Computed values

ScIr2Cd (Fm-3m)
functional: SCAN
average DOS within approximately ±0.2 eV of the Fermi level: 0.490 states/eV per atom
average v_F: 6.514 10⁵ m/s

Pt4Cu3 (R3), -1.5% strain along the [1-100] axis, no transverse cell relaxation
functional: PBEsol
average DOS within approximately ±0.2 eV of the Fermi level: 0.798 states/eV per atom
strain energy per atom: 4.458 meV atom⁻¹
uniaxial stress (tension positive): -5.650 GPa

Ti3NiTe6 (R-3)
functional: PBEsol
average DOS within approximately ±0.2 eV of the Fermi level: 0.593 states/eV per atom
G_H: 39.17 GPa
Young's modulus (Voigt–Reuss–Hill average): 97.54 GPa
stiffness matrix element C11: 110.5 GPa
stiffness matrix element C12: 35.99 GPa
stiffness matrix element C13: 42.84 GPa

Ag2Ni (P-3m1), in the unit cell of Pt2Ni
functional: r²SCAN+rVV10
average DOS within approximately ±0.2 eV of the Fermi level: 0.604 states/eV per atom
average v_F: 4.942 10⁵ m/s

NiZn7 (Fm-3m)
functional: SCAN
average DOS within approximately ±0.2 eV of the Fermi level: 0.231 states/eV per atom

VAu (P4/mmm)
functional: PBEsol
average DOS within approximately ±0.2 eV of the Fermi level: 1.246 states/eV per atom
average v_F: 3.453 10⁵ m/s

BaBiO3 (Pm-3m), at 16 GPa
functional: MN12-SX
average DOS within approximately ±0.2 eV of the Fermi level: 0.111 states/eV per atom

Ag2AuSn4 (R-3m), 2.5 GPa
functional: WC
average DOS within approximately ±0.2 eV of the Fermi level: 0.420 states/eV per atom

Cu3AsSe4 (P-43m), -3% uniaxial strain along [001]
functional: HSEsol
average DOS within approximately ±0.2 eV of the Fermi level: 0.167 states/eV per atom

Ta5Ag3 (Cmm2)
functional: HSE06
average DOS within approximately ±0.2 eV of the Fermi level: 0.652 states/eV per atom

NbW8 (I4/mmm), biaxially strained by -1.5% in the (001) plane
functional: r2SCAN
average DOS within approximately ±0.2 eV of the Fermi level: 0.362 states/eV per atom
strain energy per atom: 13.06 meV atom⁻¹
average in-plane stress (tensile positive): -8.813 GPa

Sc4FePt (P4/mmm)
functional: PBEsol+SOC
average DOS within approximately ±0.2 eV of the Fermi level: 0.965 states/eV per atom

Sc3Pd2Ga4 (P-6)
functional: rev-vdW-DF2
average DOS within approximately ±0.2 eV of the Fermi level: 0.372 states/eV per atom

Co2Pt2Ni3 (C2/m), +2.4% axial strain in the [010] direction
functional: PBEsol
average DOS within approximately ±0.2 eV of the Fermi level: 1.081 states/eV per atom
degree of spin polarisation around E_F: -68.61 %
largest local spin magnetic moment μ_spin: 1.823 μ_B
strain energy per atom: 3.762 meV atom⁻¹
uniaxial stress (tension positive): 4.229 GPa

UPt (Cmcm), +3.6% biaxial strain in the (001) plane, other dimensions held
functional: WC
average DOS within approximately ±0.2 eV of the Fermi level: 2.357 states/eV per atom
average v_F: 1.344 10⁵ m/s
degree of spin polarisation around E_F: 44.91 %

TiMoCu4Ag2 (P-4m2)
functional: r2SCAN
average DOS within approximately ±0.2 eV of the Fermi level: 0.678 states/eV per atom
degree of spin polarisation around E_F: -22.77 %
largest local spin magnetic moment μ_spin: 2.136 μ_B